DFT results

We ran PET-OMAD-S (machine-learned potential) on the (100) surface of Sn₆Ge₃PbSi₂ [C2, #5] (6.6 Å thick layer) and found that its surface energy per unit area is 0.75 J/m².

When the (110) surface of RuVSi [F4̄3m, #216] (6.0 Å thick layer) is calculated with DFT (PBE) (remark: doubtful: it includes the strain energy of another functional's geometry), the surface energy per unit area is 2.04 J/m².

We ran DFT (PBEsol) on the (0001) surface of CdAg₃ [P6₃/mmc, #194] (4.8 Å thick layer) and found that its surface energy per unit area is 0.86 J/m².

We ran DFT (PBE) on the (112̄0) surface of ScBa₂CAs [P6̄m2, #187] (8.3 Å thick layer) and found that its surface energy per unit area is 0.17 J/m².

When the (001) surface of NaKTe [Pnma, #62] (14.1 Å thick layer) is calculated with DFT (PBE), the surface energy per unit area is 0.27 J/m².

When the (110) surface of BiInBa₂ [Amm2, #38] (3.6 Å thick layer) is calculated with DFT (PBE), the surface energy per unit area is 0.38 J/m².

We ran PET-MAD-S 1.6 (machine-learned potential) on the (112̄0) surface of Ga₂NP [R3m, #160] (3.5 Å thick layer) and found that its surface energy per unit area is 0.46 J/m².

We ran SevenNet-0 (machine-learned potential) on the (010) surface of YScN2 [C2/m] (6.6 Å film) and found that its surface energy per unit area is 1.90 J/m².

When the (010) surface of CsNC [Amm2, #38] (8.6 Å thick layer) is calculated with MACE-MPA-0 (machine-learned potential), the surface energy per unit area is 0.19 J/m².

When the (010) surface of GaIn₂AsSb₂ [Imm2, #44] (13.5 Å thick layer) is calculated with rVV10 (remark: doubtful: it includes the strain energy of another functional's geometry), the surface energy per unit area is 0.53 J/m².

We ran DFT (PBEsol) on the (100) surface of InCl [Cmcm, #63] (6.4 Å thick layer) and found that its surface energy per unit area is 0.20 J/m².

When the (101̄0) surface of layered hexagonal AlN (11.5 Å thick layer) is calculated with DFT (PBE), the surface energy per unit area is 1.84 J/m².

When the (112̄0) surface of wurtzite CdSe (6.4 Å thick layer) is calculated with DFT (PBEsol), the surface energy per unit area is 0.33 J/m².

We ran DFT (PBE) on the (112̄0) surface of AlBN₂ [P3m1, #156] (7.1 Å thick layer) (remark: doubtful: it includes the strain energy of another functional's geometry) and found that its surface energy per unit area is 1.03 J/m².

We ran PET-MAD-S 1.6 (machine-learned potential) on the (110) surface of SnS2 [I-42d] (11.7 Å film) and found that its surface energy per unit area is 0.61 J/m².

We ran r²SCAN+rVV10 on the (001) surface of FeSiO3 [C2/c] (5.0 Å film) (remark: doubtful: it includes the strain energy of another functional's geometry) and found that its surface energy per unit area is 1.21 J/m².

We ran PW91 on the (110) surface of cubic CdS [F4̄3m, #216] (8.4 Å thick layer) (remark: doubtful: it includes the strain energy of another functional's geometry) and found that its surface energy per unit area is 0.43 J/m².

When the (010) surface of ordered Mg₀.₂₅Zn₀.₇₅O [Amm2, #38] (4.0 Å thick layer) is calculated with DFT (PBE), the surface energy per unit area is 2.60 J/m².

We ran PET-OMAD-S (machine-learned potential) on the (110) surface of B2 MoTa (18.1 Å thick layer) and found that its surface energy per unit area is 2.89 J/m².

When the (110) surface of CuSn4 [Ccce] (5.6 Å film) is calculated with DFT (r2SCAN), the surface energy per unit area is 0.35 J/m².

We ran DFT (PBEsol) on the (101̄1) surface of Sc₂O₃ [R3̄c, #167] (4.4 Å thick layer) and found that its surface energy per unit area is 1.45 J/m².

We ran BLYP on the (11-20) surface of WC-type NbN [P-6m2] (8.8 Å film) (remark: doubtful: it includes the strain energy of another functional's geometry) and found that its surface energy per unit area is 2.37 J/m².

When the (11-20) surface of FePd [R-3m] (5.3 Å film) is calculated with DFT (PBEsol), the surface energy per unit area is 2.02 J/m².

We ran DFT (PBEsol) on the (100) surface of NiB [Cmcm] (5.8 Å film) and found that its surface energy per unit area is 2.70 J/m².